Calculated properties

the gas-phase dissociative electron attachment e⁻ + GeFBr3 → GeBr3⁻ + F / PBE0-D3(BJ)//ωB97X-D3(BJ) (remark: not checked against measurements) / thermochemical threshold energy at 0 K: 1.01 eV
gas-phase dissociative electron attachment e⁻ + TaF4(NHMe) → TaF3(NHMe)⁻ + F / r²SCAN-D4//ωB97X-D3(BJ) (remark: not checked against measurements) / thermochemical threshold energy at 0 K: 5.14 eV
gas-phase dissociative ionization e⁻ + GaMe(NH3) → Ga(NH3)⁺ + CH3 + 2 e⁻ / B2GP-PLYP-D3(BJ)//ωB97X-D3(BJ) (remark: not checked against measurements) / thermochemical threshold energy at 0 K: 7.52 eV
e + BH(OH) → OH + BH+ + 2e (dissociative ionization, gas phase) / r²SCAN-D4//ωB97X-D3(BJ) (remark: not checked against measurements) / thermochemical threshold energy at 0 K: 15.33 eV
gas-phase dissociative electron attachment e⁻ + P(tBu)Cl2 → P(tBu)Cl + Cl⁻ / CCSD(T)//ωB97X-D3(BJ) (remark: not checked against measurements) / thermochemical threshold energy at 0 K: -0.08 eV
gas-phase dissociative electron attachment e⁻ + SiMe2(SiH3) → SiMe(SiH3)⁻ + CH3 / B2GP-PLYP-D3(BJ)//ωB97X-D3(BJ) (remark: not checked against measurements) / thermochemical threshold energy at 0 K: 1.60 eV
gas-phase DEA reaction AlH₂F + e⁻ → AlH₂⁻ + F / ωB97M-V//ωB97X-D3(BJ) (remark: not checked against measurements) / thermochemical threshold energy at 0 K: 5.72 eV
gas-phase dissociative ionization e⁻ + GaMe → Ga + CH3⁺ + 2 e⁻ / r²SCAN-D4//ωB97X-D3(BJ) (remark: not checked against measurements) / thermochemical threshold energy at 0 K: 12.65 eV